{"compound": "2H-BaNiO3", "system": "(11-20)-oriented surface, 11.2 Å thick layer", "method": "vdW-DF2", "electron affinity χ [eV]": 4.38}
{"compound": "LaNi2SnP", "space_group": "P4/nmm, #129", "system": "(100)-oriented surface, 10.6 Å thick layer", "method": "HSEsol", "work function [eV]": 3.84}
{"compound": "LaRh6Se8", "space_group": "R-3, #148", "system": "Se(Rh)^{0}, calculated in a cell of 30 atoms", "method": "optB88-vdW", "density of states within about 0.4 eV of the Fermi energy [states/eV per atom]": 0.476}
{"compound": "β-KP2BiSe6", "system": "V(Se)^{0} (site 6 of 6), 40-atom cell, μi = μi(pure element)", "method": "DFT (LDA)", "remark": "doubtful: it includes the strain energy of another functional's geometry", "defect formation enthalpy ΔHf [eV]": 0.95}
{"compound": "Y2ScZn", "space_group": "P4mm, #99", "system": "(110)-oriented surface, 7.3 Å thick layer", "method": "HISS", "density of states within about 0.2 eV of the Fermi energy [states/eV per atom]": 1.160}
{"compound": "WSb2S", "space_group": "C2/m, #12", "method": "DFT-HSE06", "remark": "doubtful: it includes the strain energy of another functional's geometry", "formation energy [eV atom⁻¹]": -0.28}
{"compound": "Y5Ge3C", "space_group": "P6_3/mcm, #193", "system": "Si(Ge), 1-in-12 replacement", "method": "DFT-PBEsol", "density of states within about 0.4 eV of the Fermi energy [states/eV per atom]": 0.581}
{"compound": "BaZnCr2O8", "space_group": "R-3", "system": "neutral Zn vacancy, 48-atom cell", "method": "r²SCAN+rVV10", "total spin magnetic moment of the cell [μB]": 2, "largest local magnetic moment (spin contribution) [μB]": 0.110}